{"compound": "Ca2PdGe3", "space_group": "Fmmm", "method": "DFT-r2SCAN", "density of states at the Fermi energy [per eV per atom]": 0.35}
{"compound": "cubic Ir4Yb3Ge13", "space_group": "Pm-3n, no. 223", "method": "DFT-r2SCAN", "density of states at the Fermi energy [per eV per atom]": 0.56}
{"compound": "tetragonal Ga2Rh3Nb", "space_group": "P4/mmm, no. 123", "method": "DFT-r2SCAN", "density of states at the Fermi energy [per eV per atom]": 0.32}
{"compound": "Ba10Cu5O17", "space_group": "P-1", "method": "DFT-r2SCAN", "density of states at the Fermi energy [per eV per atom]": 0.26}
{"compound": "tetragonal In5CoNd", "space_group": "P4/mmm, no. 123", "method": "DFT-r2SCAN", "density of states at the Fermi energy [per eV per atom]": 0.32}
{"compound": "tetragonal Ir2FeMn", "space_group": "P4/mmm, no. 123", "method": "DFT-r2SCAN", "density of states at the Fermi energy [per eV per atom]": 0.43}
{"compound": "CaLa3Zn4", "space_group": "P4/mmm", "method": "DFT-r2SCAN", "density of states at the Fermi energy [per eV per atom]": 0.68}
{"compound": "orthorhombic SnAu14Ni", "space_group": "Amm2, no. 38", "method": "DFT-r2SCAN", "density of states at the Fermi energy [per eV per atom]": 0.36}
{"compound": "orthorhombic In2Ba3GeSi", "space_group": "Imm2, no. 44", "method": "DFT-r2SCAN", "density of states at the Fermi energy [per eV per atom]": 0.37}
{"compound": "AgIn3Sn", "space_group": "Fmmm", "method": "DFT-r2SCAN", "density of states at the Fermi energy [per eV per atom]": 0.40}
{"compound": "Ba2Ag6Zn3", "space_group": "P-62m", "method": "DFT-r2SCAN", "density of states at the Fermi energy [per eV per atom]": 0.36}
{"compound": "hexagonal Al9Co2Sr", "space_group": "P6/mmm, no. 191", "method": "DFT-r2SCAN", "density of states at the Fermi energy [per eV per atom]": 0.13}
{"compound": "monoclinic BaLaB2O6", "space_group": "C2/c, no. 15", "method": "DFT-r2SCAN", "density of states at the Fermi energy [per eV per atom]": 0.33}
{"compound": "orthorhombic ZrPt2Ge", "space_group": "Cmcm, no. 63", "method": "DFT-r2SCAN", "density of states at the Fermi energy [per eV per atom]": 0.42}
{"compound": "Y2MgFeC", "space_group": "P4/mmm", "method": "DFT-r2SCAN", "density of states at the Fermi energy [per eV per atom]": 0.70}
{"compound": "tetragonal Ga4InPd3Sr2", "space_group": "P-4m2, no. 115", "method": "DFT-r2SCAN", "density of states at the Fermi energy [per eV per atom]": 0.55}